SnGe<sub>2</sub>Si<sub>5</sub> [I-42m, #121] was studied in r2SCAN meta-GGA, where its lowest optical phonon at the zone centre (negative if imaginary) equals 98.14 cm⁻¹.
Within AM05, Cu<sub>3</sub>W [Pm-3m, #221] (with the lattice vectors of WRu<sub>3</sub>) is found to have a lowest optical phonon at the zone centre (negative if imaginary) of 81.61 cm⁻¹.
Within r2SCAN meta-GGA, Pb<sub>5</sub>S<sub>4</sub>Te [P3m1, #156] is found to have a lowest optical phonon at the zone centre (negative if imaginary) of 10.27 cm⁻¹.
AgCN [R3m] was studied in PET-MAD-S 1.6+D3(BJ) (machine-learned potential) (remark: doubtful: it relaxed to a cell whose proportions differ from the given one's by over 8%), where its lowest optical phonon at the zone centre (negative if imaginary) equals 143.3 cm⁻¹.
SrI2 [P-62m] was studied in DFT (PBEsol), where its lowest optical phonon at the zone centre (negative if imaginary) equals 30.28 cm⁻¹, its mean electronic relative permittivity equals 4.812, its long-wavelength refractive index (mean over directions) equals 2.194 and its birefringence (extraordinary less ordinary index) equals -0.026. Experiment gives SrI2 (Pbca) a refractive index of 2.05 (at 435 nm, Eu-doped scintillator, at emission maximum).
ZrSc<sub>2</sub>Zn<sub>2</sub> [I4/mmm, #139] was studied in DFT (PBEsol), where its lowest optical phonon at the zone centre (negative if imaginary) equals 99.24 cm⁻¹, its resistivity from phonons at 300 K (in the basal plane) equals 40.85 μΩ cm, its resistivity from phonons at 300 K (along c) equals 65.05 μΩ cm and its electrons' mean free path at 300 K equals 3.781 nm.
SnSiO<sub>4</sub> [Pnc2, #30] was studied in rigid-ion Morse (force field), where its lowest optical phonon at the zone centre (negative if imaginary) equals 170.9 cm⁻¹.
Within DFT (PBEsol), Nb3Mo [Immm] is found to have a lowest optical phonon at the zone centre (negative if imaginary) of 169.7 cm⁻¹.